PBEsol predicts that CdZnAsI [R3m] has a frequency of the lowest Γ-point optical mode (negative values denote imaginary frequencies) of 36.55 cm^-1. PET-MAD-S 1.6 (machine-learned potential) predicts that orthorhombic LaTiSi2 [Pmn2_1] has a frequency of the lowest Γ-point optical mode (negative values denote imaginary frequencies) of 89.56 cm^-1. EAM (force field) predicts that orthorhombic Ni2Cu3 [Immm] has a frequency of the lowest Γ-point optical mode (negative values denote imaginary frequencies) of 91.94 cm^-1. SevenNet-0 (machine-learned potential) predicts that monoclinic Zr6CN5 [C2/m] has a frequency of the lowest Γ-point optical mode (negative values denote imaginary frequencies) of 131.1 cm^-1. PBEsol predicts that orthorhombic Y2Sc3N5 [Immm] has a frequency of the lowest Γ-point optical mode (negative values denote imaginary frequencies) of 95.67 cm^-1. MEAM (force field) predicts that hexagonal CoCu [P6_3/mmc] has a frequency of the lowest Γ-point optical mode (negative values denote imaginary frequencies) of 86.43 cm^-1. PBEsol gives hexagonal InVC2 [P6_3mc] a frequency of the lowest Γ-point optical mode (negative values denote imaginary frequencies) of 51.43 cm^-1 and a mean clamped-ion dielectric constant of 17.22. PBE+D3(BJ) gives β-tritin tetranitride [P6_3/m] a frequency of the lowest Γ-point optical mode (negative values denote imaginary frequencies) of -97.30 cm^-1. MACE-MPA-0 (machine-learned potential) predicts that tetragonal NbWCr2N2 [P4/nmm] has a frequency of the lowest Γ-point optical mode (negative values denote imaginary frequencies) of 40.53 cm^-1. PET-MAD-S 1.6 (machine-learned potential) predicts that rhombohedral GaAlPSb [R3m] has a frequency of the lowest Γ-point optical mode (negative values denote imaginary frequencies) of 59.82 cm^-1. PET-OMAD-S (machine-learned potential) predicts that SnGeSi4 [Imm2] has a frequency of the lowest Γ-point optical mode (negative values denote imaginary frequencies) of 70.29 cm^-1. PBE predicts that TiNiSi [F-43m] has a frequency of the lowest Γ-point optical mode (negative values denote imaginary frequencies) of 292.8 cm^-1. PET-OMat-S (machine-learned potential) predicts that tetragonal NiAg2Al3 [P4/mmm] has a frequency of the lowest Γ-point optical mode (negative values denote imaginary frequencies) of 53.04 cm^-1. PET-MAD-S 1.6+D3(BJ) (machine-learned potential) predicts that rhombohedral MgSbSe3 [R-3] has a frequency of the lowest Γ-point optical mode (negative values denote imaginary frequencies) of 61.16 cm^-1. PBE gives rhombohedral Li2TaNbO6 [R-3] a frequency of the lowest Γ-point optical mode (negative values denote imaginary frequencies) of -113.7 cm^-1. RPBE+D3 predicts that trigonal GeSSe [P3m1] has a frequency of the lowest Γ-point optical mode (negative values denote imaginary frequencies) of 142.3 cm^-1.